1. Sc<sub>2</sub>Bi<sub>2</sub>Sb<sub>2</sub>Te<sub>9</sub> [Cm]: r2SCAN+rVV10 (remark: doubtful: it includes the strain energy of another functional's geometry) formation energy -0.6 eV per atom
2. Hf2SnS4Se2 [P-3m1]: SevenNet-0+D3(BJ) (machine-learned potential) formation energy -1.3 eV per atom
3. Hf<sub>2</sub>SiGe<sub>3</sub> [C2]: DFT-LDA (remark: doubtful: it includes the strain energy of another functional's geometry) formation energy -0.5 eV per atom
4. SrCa<sub>4</sub>Ag<sub>5</sub> [P4/mmm]: DFT (PBEsol) formation energy -0.3 eV per atom
5. Cs2CeCl6 [P-3m1]: DFT (PBEsol) formation energy -2.1 eV per atom; vs measured: Cs2CeCl6 (phase not stated): formation enthalpy = -1974.1 kJ/mol (298 K)
6. ZrPdAuTl [F-43m]: r2SCAN meta-GGA formation energy -0.4 eV per atom
7. VPt<sub>5</sub>Ag<sub>2</sub> [I4/mmm]: DFT (PBEsol) formation energy -0.2 eV per atom
8. Fe<sub>4</sub>CoGa<sub>5</sub> [P4/mmm]: PET-OMat-S (machine-learned potential) formation energy -0.1 eV per atom
9. Ge<sub>7</sub>Si<sub>2</sub>C<sub>3</sub> [Cm]: OFR2 (remark: doubtful: it includes the strain energy of another functional's geometry) formation energy 0.4 eV per atom
10. NiFe [Pm-3m]: revTPSS formation energy 0.1 eV per atom
11. SnV<sub>2</sub>S<sub>5</sub>Te [P3m1]: rev-vdW-DF2 formation energy -0.6 eV per atom
12. In8Al2As8BiSb [Pm]: HSE06 hybrid DFT (remark: doubtful: it includes the strain energy of another functional's geometry) formation energy -0.3 eV per atom
13. CoCu<sub>4</sub>In<sub>3</sub> [P3m1]: SCAN+rVV10 (remark: doubtful: it includes the strain energy of another functional's geometry) formation energy 0.3 eV per atom
14. Ta<sub>2</sub>AlC MAX phase: r2SCAN+rVV10 (remark: doubtful: it includes the strain energy of another functional's geometry) formation energy -0.6 eV per atom
15. Zr<sub>3</sub>Cu [Pm-3m]: r2SCAN meta-GGA formation energy 0.1 eV per atom
16. Au<sub>5</sub>Al<sub>3</sub> [Cmmm]: HSE06 hybrid DFT (remark: doubtful: it includes the strain energy of another functional's geometry) formation energy -0.3 eV per atom
17. NiAgPd2Al2 [P3m1]: DFT (PBEsol) formation energy -0.6 eV per atom
18. Hf<sub>6</sub>ZrTiO<sub>2</sub> [P4/mmm]: SevenNet-l3i5 (machine-learned potential) formation energy -0.9 eV per atom
19. Be<sub>3</sub>Zn<sub>3</sub>SeTe<sub>5</sub> [P3m1]: MACE-MPA-0 (machine-learned potential) formation energy -0.5 eV per atom
20. SrNiPdSi [P6<sub>3</sub>mc]: WC formation energy -0.6 eV per atom
21. CaTiO3 [P4/mbm]: MACE-MPA-0 (machine-learned potential) formation energy -3.3 eV per atom; vs measured: CaTiO3 (perovskite, orthorhombic, Pnma): formation enthalpy = -1661 kJ/mol (298 K)
22. V<sub>7</sub>Ge [I4/mmm]: DFT-LDA (remark: doubtful: it includes the strain energy of another functional's geometry) formation energy -0.1 eV per atom
23. KMg4Bi3 [R-3m]: HSE06 hybrid DFT formation energy -0.4 eV per atom
24. Ti<sub>2</sub>TaMo<sub>5</sub> [P4<sub>2</sub>/mmc]: r2SCAN meta-GGA formation energy -0.1 eV per atom
25. Nb<sub>3</sub>CrAl<sub>2</sub>Ge<sub>2</sub> [P3m1]: MS0 (remark: not the ground state; doubtful) formation energy -0.1 eV per atom
26. Cd<sub>2</sub>ZnGe<sub>2</sub>O<sub>7</sub> [P-42<sub>1</sub>m]: DFT (PBEsol) formation energy -1.4 eV per atom
27. WC [P213]: r2SCAN meta-GGA formation energy 0.8 eV per atom; vs measured: WC (P-6m2): formation enthalpy = -38.07 kJ/mol (298 K)
28. SrScSb [I4/mmm]: r2SCAN meta-GGA formation energy -1.0 eV per atom
29. Hf<sub>3</sub>Pd [Pm-3n]: HSE06 hybrid DFT (remark: doubtful: it includes the strain energy of another functional's geometry) formation energy -0.3 eV per atom
30. SrLiAs [P63/mmc]: optPBE-vdW formation energy -1.1 eV per atom
31. CsNa<sub>2</sub>SbSe<sub>4</sub> [I-42m]: MACE-MPA-0 (machine-learned potential) formation energy -0.8 eV per atom
32. Zr<sub>2</sub>CrTi<sub>2</sub>Mn [Cmcm]: PET-OMat-S (machine-learned potential) formation energy 0.0 eV per atom